First-principles data

α-SnS in Pnma; the study of doping limits (r2SCAN+rVV10, against HSE06's band edges); p-type dopability limit above the valence band edge: -0.39 eV; n-type pinning energy below the CBM: -0.01 eV
ScMgNaGe$_2$Se$_6$ in No. 149; the study of doping limits (r2SCAN+rVV10, against HSE06's band edges); p-type dopability limit above the valence band edge: 1.04 eV; n-type pinning energy below the CBM: 0.99 eV; doping limit (lesser of n-type and p-type): 0.99 eV
chalcopyrite CdGeAs$_2$ in No. 122; the study of doping limits (r2SCAN, against HSE06's band edges); p-type dopability limit above the valence band edge: -0.30 eV; n-type pinning energy below the CBM: -0.61 eV
LaLi$_4$Na$_2$Sb$_2$As in No. 160; the study of doping limits (r2SCAN+rVV10, against HSE06's band edges); p-type dopability limit above the valence band edge: -0.54 eV; n-type pinning energy below the CBM: -0.15 eV
Cu$_3$Mg$_2$VO$_6$ (copper magnesium vanadium oxide) in No. 12; the study of doping limits (r2SCAN+rVV10, against HSE06's band edges); p-type dopability limit above the valence band edge: 0.19 eV; n-type pinning energy below the CBM: -0.21 eV
K$_2$CaZrTe$_4$ (potassium calcium zirconium telluride) in No. 10; the study of doping limits (r2SCAN+rVV10, against HSE06's band edges); p-type dopability limit above the valence band edge: 0.27 eV; n-type pinning energy below the CBM: -0.27 eV
Ho$_2$Ba$_3$O$_5$Cl$_2$ in No. 139; the study of doping limits (r2SCAN, against HSE06's band edges); p-type dopability limit above the valence band edge: 1.05 eV; n-type pinning energy below the CBM: 0.69 eV
ZnInSbO5 in Cmc21; the study of doping limits (r2SCAN, against HSE06's band edges); p-type dopability limit above the valence band edge: 1.86 eV; n-type pinning energy below the CBM: -0.13 eV